With HSE06+SOC, we obtain for electrons in Cd4TeS3 (R3m) a peak relaxation-time-normalized power factor at 300 K of 1.5 ×10¹⁰ W/(m K² s), a peak relaxation-time-normalized power factor at 600 K of 4.2 ×10¹⁰ W/(m K² s) and a peak relaxation-time-normalized power factor at 900 K of 7.5 ×10¹⁰ W/(m K² s). With HSE06+SOC, we obtain for holes in Ca4BiNTe (Cmcm) a peak relaxation-time-normalized power factor at 300 K of 2.8 ×10¹⁰ W/(m K² s), a peak relaxation-time-normalized power factor at 600 K of 9.2 ×10¹⁰ W/(m K² s) and a peak relaxation-time-normalized power factor at 900 K of 17 ×10¹⁰ W/(m K² s). Calculations on n-type carriers in InAlO3 (indium aluminum oxide) (R-3, #148) with HSE06+SOC yield a peak relaxation-time-normalized power factor at 300 K of 2.3 ×10¹⁰ W/(m K² s), a peak relaxation-time-normalized power factor at 600 K of 6.3 ×10¹⁰ W/(m K² s) and a peak relaxation-time-normalized power factor at 900 K of 11 ×10¹⁰ W/(m K² s). With r²SCAN+SOC, we obtain for free holes in pyrochlore-type In2Si2O7 a peak relaxation-time-normalized power factor at 300 K of 29 ×10¹⁰ W/(m K² s), a peak relaxation-time-normalized power factor at 600 K of 39 ×10¹⁰ W/(m K² s) and a peak relaxation-time-normalized power factor at 900 K of 39 ×10¹⁰ W/(m K² s). Calculations on n-type carriers in MgSnF6 (magnesium tin fluoride) (R-3, #148) with r²SCAN+SOC yield a peak relaxation-time-normalized power factor at 300 K of 3.4 ×10¹⁰ W/(m K² s), a peak relaxation-time-normalized power factor at 600 K of 9.3 ×10¹⁰ W/(m K² s) and a peak relaxation-time-normalized power factor at 900 K of 16 ×10¹⁰ W/(m K² s). With r²SCAN+SOC, we obtain for n-type carriers in AgInHfS4 (silver indium hafnium sulfide) (Imma, #74) (remark: The undoped crystal's own electrons and holes change the coefficient by 10 μV/K or more up to 10¹⁸ per cm³ at 900 K, and the second set's often at heavier doping and lower temperature too. Those values hang on the gap, and on giving electrons and holes the same relaxation time. r2SCAN usually makes a gap too narrow. HSE06 gives these bands a gap of 1.55 eV) a peak relaxation-time-normalized power factor at 300 K of 5.3 ×10¹⁰ W/(m K² s), a peak relaxation-time-normalized power factor at 600 K of 15 ×10¹⁰ W/(m K² s) and a peak relaxation-time-normalized power factor at 900 K of 27 ×10¹⁰ W/(m K² s). With r²SCAN+SOC, we obtain for n-type carriers in BiSbS3 (Pnma, #62) (remark: The undoped crystal's own electrons and holes change the coefficient by 10 μV/K or more up to 10¹⁸ per cm³ at 900 K, and the second set's often at heavier doping and lower temperature too. Those values hang on the gap, and on giving electrons and holes the same relaxation time. r2SCAN usually makes a gap too narrow. HSE06 gives these bands a gap of 1.39 eV) a peak relaxation-time-normalized power factor at 300 K of 6.4 ×10¹⁰ W/(m K² s), a peak relaxation-time-normalized power factor at 600 K of 13 ×10¹⁰ W/(m K² s) and a peak relaxation-time-normalized power factor at 900 K of 17 ×10¹⁰ W/(m K² s). With r²SCAN+SOC, we obtain for holes in Sr2CuInO3S (P4/nmm) (remark: The undoped crystal's own electrons and holes change the coefficient by 10 μV/K or more up to 10¹⁸ per cm³ at 900 K, and the second set's often at heavier doping and lower temperature too. Those values hang on the gap, and on giving electrons and holes the same relaxation time. r2SCAN usually makes a gap too narrow. HSE06 gives these bands a gap of 2.00 eV) a peak relaxation-time-normalized power factor at 300 K of 8.4 ×10¹⁰ W/(m K² s), a peak relaxation-time-normalized power factor at 600 K of 16 ×10¹⁰ W/(m K² s) and a peak relaxation-time-normalized power factor at 900 K of 21 ×10¹⁰ W/(m K² s).